Calculated properties

At the r2SCAN level, the (110) surface plane of B2 IrSc [Pm$\bar{3}$m] (slab thickness = 6.8 Å) shows an average distance from each atom to its closest neighbor of 2.734 Å, a slab thickness d between the centres of the outermost atoms of 4.646 Å and a shortest interatomic distance of 2.682 Å.
At the r2SCAN+rVV10 level, Sb substituting for Se (next to 3 Zr) in ZrSn3S6Se2 [P3m1] (1 in 6) shows a ΔE$_{sub}$ of 2.84 eV.
According to optB88-vdW, a neutral vanadium antisite on the Zn site (next to 2 Cu, 2 V and 8 Zn) in Zn$_6$CuV [P4/mmm] (32-site supercell) has a N(E) within ~0.4 eV of E$_F$ of 0.466 states/eV per atom.
According to HISS, Ag$_6$Au$_2$Mn [P$\bar{1}$] has a calculated energy gap of 0.00 eV.
According to r2SCAN, AuAl [I4/mcm] has a N(E) within ~0.2 eV of E$_F$ of 0.296 states/eV per atom.
According to N12-SX, the (11-20) surface of K4CdBi2 [R-3m] (6.1 Å film) has an ionization energy of 2.54 eV.
At the PBEsol level, WV$_6$Ge [Amm2] shows a N(E) within ~0.4 eV of E$_F$ of 1.002 states/eV per atom.
At the LDA level, the (100) surface of CaAg2GeSi [I4mm] (6.4 Å film) shows a N(E) within ~0.2 eV of E$_F$ of 0.363 states/eV per atom.
At the r2SCAN level, a La-on-Ti substitution (LaTi) in GaTiF$_5$ [C2/c] (site fraction 1/4) (remark: doubtful: it includes the strain energy of another functional's geometry) shows a ΔE$_{sub}$ of -3.51 eV.
According to r2SCAN, a neutral Te interstitial in Zn6S3Se2Te [Cm] (36-atom cell, from the pure elements) has an energy of formation of 3.35 eV.
At the PET-MAD-S 1.6 (machine-learned potential) level, Mo$_4$W$_2$Nb [Fmmm] shows a heat of formation of -0.02 eV atom⁻¹.
According to r2SCAN, the (010) surface plane of RuTa$_5$ [Cmmm] (slab thickness = 20.5 Å) has a specific surface energy of 2.83 J/m2.
At the r2SCAN+SOC level, the (10$\bar{1}$0) surface plane of SnIrLu [P$\bar{6}$2m] (slab thickness = 12.9 Å) shows a vacuum work function of 3.84 eV.
At the r2SCAN level, N substituting for O (next to 2 Mn and 1 W) in Mn2HfWO8 [Cmmm] (1 in 16) (remark: not the ground state) shows a total spin magnetic moment of the cell of 15 μB and a maximum local spin moment of 3.617 μB.
At the HSE06 level, the (0001) surface plane of Al$_4$Ni$_2$Co [R$\bar{3}$m] (slab thickness = 6.5 Å) shows a calculated energy gap of 0.00 eV.
According to r2SCAN, a Sb-on-Hg substitution (SbHg) in HgAg$_2$SiS$_4$ [Pmn2$_1$] (site fraction 1/4) has a total spin magnetic moment of the cell of 1 μB and a maximum local spin moment of 0.297 μB.
At the MACE-MPA-0 (machine-learned potential) level, Pb3Sn3SeTe5 [P2/m] shows a K$_0$ of 38 GPa.
According to PBEsol, C substituting for Si in Ti2Si [I4/mcm] (1 in 8) has a N(E) within ~0.4 eV of E$_F$ of 0.673 states/eV per atom.
At the PET-OMat-S (machine-learned potential) level, Pd$_2$Si [Fm$\bar{3}$m] shows a longitudinal sound velocity v$_l$ (polycrystalline) of 4.894 km s⁻¹, a transverse sound velocity v$_t$ of the polycrystalline aggregate of 2.037 km s⁻¹ and a Debye temperature from elastic constants of 274.3 K. As measured, Pd2Si (P-62m) has a Debye temperature of 337 K (calorimetric, low-temperature specific heat).
At the PBEsol level, a Ti-on-Ta substitution (TiTa) in GaMn$_2$Ta [P4/mmm] (site fraction 1/8) shows a ΔE$_{sub}$ of -0.40 eV.
According to HSE06, an In-on-Tl substitution (InTl) (site 1 of 2) in Tl$_2$LaNaI$_6$ [R3] (25% In-doped) has a lattice parameter a of 8.569 Å, a mean distance between the dopant and its 6 nearest neighbours of 3.521 Å and a volumetric strain based on volume per atom of -0.216 %.
At the PBEsol level, Ag$_5$Ba$_3$ [Cmcm] shows a N(E) within ~0.4 eV of E$_F$ of 0.492 states/eV per atom, a G$_H$ of 16.29 GPa, a VRH Young's modulus of 42.18 GPa, a ν$_{VRH}$ of 0.294, a longitudinal sound velocity v$_l$ (polycrystalline) of 2.850 km s⁻¹ and a transverse sound velocity v$_t$ of the polycrystalline aggregate of 1.539 km s⁻¹.
According to HSE06, the (110) surface plane of InAgPtSc [F$\bar{4}$3m] (slab thickness = 9.3 Å) has a calculated energy gap of 0.00 eV.
According to r2SCAN, the (001) surface plane of Sn$_2$AuPd$_8$ [Immm] (slab thickness = 12.0 Å) has a N(E) within ~0.2 eV of E$_F$ of 0.441 states/eV per atom.